Calculated properties

| Compound | Space group | Case | Theory | Result |
|---|---|---|---|---|
| Al3Ga2N5 | #139 | +2.4% [110]/[001] shear strain | PET-MAD-S 1.6 (machine-learned potential) | strain energy 4.205 meV atom⁻¹; tangential stress 6.423 GPa |
| Be3HgS3Se | #160 | [11-20] axis strained uniaxially by -1% | PET-MAD-S 1.6+D3(BJ) (machine-learned potential) | strain energy 0.604 meV atom⁻¹; σ (uniaxial, tension positive) -1.130 GPa |
| Ga5InAs3Sb3 | #156 | under biaxial strain of +2.4% in the (0001) plane | DFT-PBEsol | strain energy 11.11 meV atom⁻¹; half-trace of the in-plane stress tensor (compression negative) 2.667 GPa |
| YAlO3 (yttrium orthoaluminate) | #62 | -2.4% biaxial strain parallel to (001), zero out-of-plane strain | mBEEF | strain energy 18.89 meV atom⁻¹; half-trace of the in-plane stress tensor (compression negative) -12.60 GPa |